| Crystal | Space group | Functional | Result | experiment |
|---|---|---|---|---|
| Cu5AlO3S | P1 | r2SCAN+rVV10 | volume per atom 11.4 A^3/atom | - |
| Zn2SnO3(CO3) | P2/m | r2SCAN+rVV10 | theoretical E<sub>g</sub> (direct) 1.69 eV | - |
| HgNaTi | P4/nmm | r2SCAN meta-GGA | highest magnetic moment on any atom 0.83 μB; magnetization 0.00 T; absolute value of the spin polarization at E<sub>F</sub> 0.00 %; magnetic energy difference ΔE = E<sub>other</sub> − E<sub>FM</sub> (lowest-energy other order) -33 meV per magnetic atom | - |
| rhombohedral Al<sub>4</sub>C<sub>3</sub> | - | r2SCAN+rVV10 | density ρ 2.99 g cm⁻³; E<sub>coh</sub> 5.67 eV/atom | density = 2.99 g/cm³ (theoretical density) |
| BaTiN2 | P4/nmm | r2SCAN meta-GGA | density ρ 5.55 g cm⁻³; decomposition energy (negative if stable) -117 meV atom⁻¹; E<sub>coh</sub> 5.60 eV/atom | - |
| ScTa3N6 | Cm | r2SCAN meta-GGA | E<sub>f</sub> -1.36 eV/atom | - |
| Cu2VO5 | P21/c | r2SCAN meta-GGA | theoretical electronic band gap 0.45 eV | - |
| (101)-oriented GeLiTe<sub>2</sub> surface | P2/m | r2SCAN+rVV10 | γ<sub>surf</sub> 0.34 J m-2 | - |
| NO<sub>9</sub>P<sub>3</sub> | Cc | HSE06 hybrid DFT | E<sub>f</sub> -1.62 eV/atom | - |
| GaN<sub>6</sub>Nb<sub>3</sub> | Cmc2<sub>1</sub> | r2SCAN meta-GGA | net spin moment 0.00 Bohr magnetons per atom | - |
| CdGe<sub>5</sub>Mo<sub>2</sub>O<sub>12</sub> | P312 | r2SCAN+U | theoretical electronic band gap 2.12 eV | - |
| defect chalcopyrite Ga<sub>2</sub>HgSe<sub>4</sub> | - | r2SCAN+rVV10 | density ρ 6.10 g cm⁻³; decomposition energy (negative if stable) -28 meV atom⁻¹; E<sub>coh</sub> 3.11 eV/atom | density = 6.18 g/cm³ (defect chalcopyrite) |